Simulation summary

* a-InGaZnO4 (low density, 5.24 g/cc), Zn atom (bonded to 4 O; 2.35 Å from the defect) at interstitial H (charge +1; as a hydroxyl; nearest metals Zn at 2.4 Å, Zn at 2.4 Å, In at 2.7 Å, In at 2.7 Å and In at 2.7 Å): r2SCAN (remark: not checked against measurements; a learned potential made the glass; without the cell's charged background, about 0.2 eV higher per unit of positive charge; with the core hole its sign may differ) initial-state Zn 1s binding-energy shift (relative to its element's mean in the defect-free film) 0.21 eV, initial-state Zn 1s binding-energy shift (relative to the same atom without the defect) 0.36 eV
* amorphous In-Ga-Zn oxide (In:Ga:Zn = 1:1:4), Zn atom (bonded to 4 O; 3.66 Å from the defect) at an O vacancy holding one H (charge +1; as H on metal; the missing O was bonded to 1 Ga and 2 Zn; nearest metals Zn at 1.9 Å, Ga at 1.9 Å, Zn at 2.3 Å, Zn at 3.5 Å and In at 3.6 Å): r2SCAN (remark: not checked against measurements; a learned potential made the glass; without the cell's charged background, about 0.2 eV higher per unit of positive charge; with the core hole its sign may differ) initial-state Zn 1s binding-energy shift (relative to its element's mean in the defect-free film) -0.39 eV, initial-state Zn 1s binding-energy shift (relative to the same atom without the defect) 0.01 eV
* amorphous In-Ga-Zn oxide (In:Ga:Zn = 5:1:6), Zn atom (bonded to 4 O; 2.54 Å from the defect) at an O vacancy (charge +2; the missing O was bonded to 1 In and 3 Zn; nearest metals Zn at 2.0 Å, In at 2.3 Å, Zn at 2.4 Å, Zn at 2.5 Å and In at 3.6 Å): r2SCAN (remark: not checked against measurements; a learned potential made the glass; without the cell's charged background, about 0.2 eV higher per unit of positive charge; with the core hole its sign may differ) initial-state Zn 1s binding-energy shift (relative to its element's mean in the defect-free film) 0.55 eV, initial-state Zn 1s binding-energy shift (relative to the same atom without the defect) 0.56 eV
* amorphous mixed oxide of indium, gallium and zinc in the atomic proportions 1:3:6, Zn atom (neighbours O at 1.96, 2.03, 2.21 and 2.27 Å; H at 1.63 Å; nearest metal Ga at 3.06 Å; 1.63 Å from the defect) at interstitial H (charge -1; as H on metal; nearest metals Zn at 1.6 Å, Zn at 1.7 Å, Ga at 2.3 Å, Zn at 2.8 Å and In at 3.1 Å): r2SCAN (remark: not checked against measurements; a learned potential made the glass; usually not the lowest form at this charge; without the cell's charged background, about 0.2 eV higher per unit of positive charge; with the core hole its sign may differ) initial-state Zn 1s binding-energy shift (relative to its element's mean in the defect-free film) 0.21 eV, initial-state Zn 1s binding-energy shift (relative to the same atom without the defect) -0.40 eV